With r2SCAN, we obtain for orthorhombic InMgErS₄ (No. 74) a nearest neighbours (In–S) of 2.48 Å, a nearest neighbours (Mg–S) of 2.61 Å and a nearest neighbours (Er–S) of 2.69 Å. With r2SCAN+rVV10, we obtain for monoclinic Sn₂NpF₈ (No. 12) a nearest neighbours (Sn–F) of 2.13 Å and a nearest neighbours (Np–F) of 2.15 Å. Calculations on RbI2 (I4/mmm) with r2SCAN+rVV10 yield a nearest neighbours (I–I) of 2.89 Å and a nearest neighbours (Rb–I) of 3.63 Å. With r2SCAN, we obtain for orthorhombic SnInZnS₄ (No. 74) a nearest neighbours (Zn–S) of 2.35 Å, a nearest neighbours (In–S) of 2.63 Å and a nearest neighbours (Sn–S) of 2.68 Å. Calculations on TiNiPd2 (P4/mmm) with r2SCAN yield a nearest neighbours (Ni–Pd) of 2.68 Å and a nearest neighbours (Ti–Pd) of 2.68 Å. Calculations on Ba12Pd6In (Im-3) with r2SCAN yield a nearest neighbours (Pd–Pd) of 2.74 Å, a nearest neighbours (Ba–Pd) of 3.16 Å and a nearest neighbours (Ba–In) of 4.14 Å. With r2SCAN+rVV10, we obtain for tetragonal MgYbRb₂Sb₂ (No. 115) a nearest neighbours (Mg–Sb) of 3.03 Å, a nearest neighbours (Yb–Sb) of 3.03 Å and a nearest neighbours (Rb–Sb) of 3.79 Å. Calculations on Yb2Pb (P63/mmc) with r2SCAN yield a nearest neighbours (Yb–Pb) of 3.11 Å and a nearest neighbours (Yb–Yb) of 3.47 Å. With r2SCAN, we obtain for rhombohedral AlY₉Si₃S₂₁ (No. 146) a nearest neighbours (Si–S) of 2.10 Å, a nearest neighbours (Al–S) of 2.40 Å and a nearest neighbours (Y–S) of 2.65 Å. Calculations on tetragonal Rh₁₂RuMn₃ (No. 123) with r2SCAN yield a nearest neighbours (Rh–Rh) of 2.67 Å, a nearest neighbours (Ru–Rh) of 2.67 Å and a nearest neighbours (Mn–Rh) of 2.68 Å. With r2SCAN, we obtain for monoclinic CrHgPoO₆ (No. 15) a nearest neighbours (Cr–O) of 1.65 Å, a nearest neighbours (Hg–O) of 1.99 Å and a nearest neighbours (Po–O) of 2.08 Å. Calculations on Cu15Ga4Si (P4/mmm) with r2SCAN yield a nearest neighbours (Cu–Cu) of 2.52 Å, a nearest neighbours (Cu–Si) of 2.52 Å and a nearest neighbours (Cu–Ga) of 2.57 Å. With r2SCAN+U, we obtain for triclinic MoSc₂MgO₆ (No. 1) a nearest neighbours (Mo–O) of 1.98 Å, a nearest neighbours (Sc–O) of 2.03 Å and a nearest neighbours (Mg–O) of 2.04 Å. Calculations on trigonal SnCs₂As₂Te₆ (No. 147) with r2SCAN+rVV10 yield a nearest neighbours (As–Te) of 2.61 Å, a nearest neighbours (Sn–Te) of 2.94 Å and a nearest neighbours (Cs–As) of 3.73 Å. With r2SCAN+rVV10, we obtain for rhombohedral Bi₂HfCa (No. 160) a nearest neighbours (Hf–Bi) of 2.97 Å and a nearest neighbours (Ca–Bi) of 3.21 Å. With r2SCAN, we obtain for hexagonal WSc₂B₆ (No. 191) a nearest neighbours (B–B) of 1.76 Å, a nearest neighbours (W–B) of 2.44 Å and a nearest neighbours (Sc–B) of 2.46 Å.